First-principles data

## clean Ru(0001), reaction Ru(chd)(CO)3 → C9H7O3Ru* + H* (by C-H scission; Ru(chd)(CO)3 = tricarbonyl(1,3-cyclohexadiene)ruthenium) at a full inhibitor layer of trimethoxy(propyl)silane (bound by Si(nPr)(OMe)3 → SiC6H15O3* + ½ H2; 1.9 per nm²), A = 1.57 nm², P = 10 Pa
transition-state theory on rev-vdW-DF2//r²SCAN+rVV10 results
remark: not checked against measurements; an unconfirmed saddle; no path to this product was searched; the inhibitors move aside, over an unknown barrier; with estimated vibrations
log10(net TOF / s⁻¹) at 150 °C, without competing reactions: -16.3
log10(net TOF / s⁻¹) at 250 °C, without competing reactions: -14.0
log10(net TOF / s⁻¹) at 350 °C, without competing reactions: -12.3

## non-polar orthorhombic (Pbcn) HfO2 with Co on 6.25% of the cation sites and compensating vacancies on 3.12% of the O sites, stress-free, one quasi-random Hf30Co2O62 cell
r²SCAN+rVV10 results
effective coordination number of cobalt: 4.9
average length of bonds to Co: 2.038 angstrom
effective coordination number of hafnium: 5.7
average length of bonds to Hf: 2.072 angstrom
effective coordination number of oxygen: 2.9
average length of bonds to O: 2.072 angstrom

## amorphous In-Ga oxide (In:Ga = 1:1), Ga atom (bonded to 5 O; 3.19 Å from the defect) at an O vacancy holding two H (charge 0; as two H on metals; the missing O was bonded to 2 In and 1 Ga; nearest metals Ga at 1.9 Å, In at 2.1 Å, In at 2.2 Å, Ga at 3.6 Å and In at 3.7 Å)
HSE06 on r²SCAN geometries results
remark: such values missed their lab check; a learned potential made the glass
quadrupole interaction constant C_Q of the ⁷¹Ga nucleus: 10.5 MHz

## zincite (ZnO), zinc-site bismuth, charge state +1, free-carrier scattering neglected, directionally averaged
HSE06 (partly with r²SCAN force constants) + T-matrix and Boltzmann transport results
remark: the same calculation in r2SCAN missed its lab check on dopants that give free carriers; the defect's scattering is probably a little low
lattice contribution to the thermal conductivity at 300 K with 1 × 10¹⁷ defects per cm³: 53.9 W m-1 K-1
kL (300 K, defect conc. 1e18 cm⁻³): 51.8 W m-1 K-1
lattice thermal conductivity (LTC) with 1 × 10^19 defects/cm^3 at T = 300 K: 43.0 W m-1 K-1
lattice thermal conductivity at 300 K for a defect concentration of 1 × 10²⁰ cm⁻³: 24.6 W m-1 K-1
phonon thermal conductivity at 300 K and a defect density of 1 × 10²¹ cm⁻³: 7.91 W m-1 K-1

## InGaZnO4 (amorphous), O atom (bonded to 3 In and 1 Zn; 3.95 Å from the defect) at interstitial H (charge -1; as a hydroxyl; nearest metals Ga at 2.5 Å, In at 2.7 Å, In at 2.9 Å, In at 2.9 Å and Zn at 3.0 Å)
LAK on r²SCAN geometries results
remark: such values missed their lab check; a learned potential made the glass; it may ionize in a larger cell; metals trap two of the electrons, and in HSE06 such forms are almost never as stable as charge +1; includes a lasting rearrangement of the glass
¹⁷O quadrupole coupling C_Q (eQV_zz/h): 2.32 MHz

## β-Si3N4, antisite silicon on the nitrogen sublattice, charge +1, on the N site with 3 Si at 1.73 Å, atom: Si with 1 N at 1.94 Å and 3 Si at 2.18 Å, part of the defect
HSE06 ΔSCF on r²SCAN geometries results
remark: such values missed their lab check; the frozen core may make Si's shifts 10 to 20% too large
EB(Si 2p) − EB(Si 2p, perfect crystal): -2.36 eV

## H-covered Ge(001)-2×1, reaction Ge2H6(g) + H* → GeH3* + GeH4(g) (exchange with a surface group; the molecule's Ge atom gives one of its own H atoms to the leaving group, and takes the surface's) at a surface Ge atom, 2.56 nm² slab cell
ωB97M-V//r²SCAN+rVV10 results
remark: not checked against measurements
ΔE_ads before reaction (negative if bound): -0.51 eV
E(separated products) − E(separated reactants): -0.30 eV
E_rxn with the gaseous product still adsorbed, relative to the separated reactants: -0.59 eV
desorption energy of the gas-phase product: 0.29 eV

## Ir(CH2CHCHCH2)(ads) → Ir(CH2CHCCH2)(ads) + H(ads) on the Ir(111) surface
RPBE//rev-vdW-DF2 results
remark: this method puts whole depositions too far uphill
surface reaction energy ΔE, each adsorbate in its own cell: 0.60 eV

## hydroxylated α-Al2O3(0001), with 15.3 bridging OH per nm², band of the bend of OH bonded to two Al (the highest in wavenumber of 4 such; one mode per cell) at the reacting site after the step O-H* + O-MoF5* → (O)2MoF4* + HF (earlier: MoF6 binds at O-H and loses F as HF), 1.4 nm² cell
r²SCAN+rVV10 results
remark: not checked against measurements; the product may have lower forms
out-of-plane IR intensity per cell: 0.3 km/mol

## GaP [F-43m], Cd_Ga at the (110) APB, laterally shifted from the ideal geometry, q = -1, referenced to the corresponding bulk site
PBEsol on rescaled r²SCAN geometries (VASP) results
remark: not checked against measurements; the reference site may not be converged
site energy ΔE with a coordination shell of 3 P and 1 Ga, 0.9 Å from the central plane of the planar defect: 0.179 eV
site energy ΔE for 4-fold P coordination, 2.9 Å from the central plane of the planar defect: -0.151 eV

## gas-phase dissociation GeH2(PMe3) → GeH(PMe3) + H
PBE0-D3(BJ)//ωB97X-D3(BJ) results
remark: not checked against measurements
bond dissociation energy (BDE) at 0 K: 2.84 eV

## amorphous indium-zinc oxide (5:1 In:Zn), Zn atom (bonded to 5 O; 3.11 Å from the defect) at interstitial H (charge -1; as a hydroxyl; nearest metals In at 2.6 Å, In at 2.7 Å, In at 2.8 Å, In at 2.9 Å and In at 2.9 Å)
HSE06 on r²SCAN geometries results
remark: such values missed their lab check; a learned potential made the glass; it may ionize in a larger cell; metals trap two of the electrons, and in HSE06 such forms are almost never as stable as charge +1; includes a lasting rearrangement of the glass
C_Q (e²qQ/h) of ⁶⁷Zn: 29.6 MHz